First-principles data

Y4AlTeSe2 (P2/m) was studied in r2SCAN+rVV10, where its PDOS(EF) of yttrium 4d orbitals per eV per atom of Y equals 0.57, its PDOS(EF) of aluminum 3p orbitals per eV per atom of Al equals 0.36, its PDOS(EF) of tellurium 5s orbitals per eV per atom of Te equals 0.005, its PDOS(EF) of tellurium 5p orbitals per eV per atom of Te equals 0.079 and its PDOS(EF) of selenium 4p orbitals per eV per atom of Se equals 0.065.

Nb6Mo5Cu (Immm) was studied in DFT-r2SCAN, where its PDOS(EF) of niobium 4d orbitals per eV per atom of Nb equals 0.62, its PDOS(EF) of molybdenum 4d orbitals per eV per atom of Mo equals 0.56 and its PDOS(EF) of copper 3d orbitals per eV per atom of Cu equals 0.30.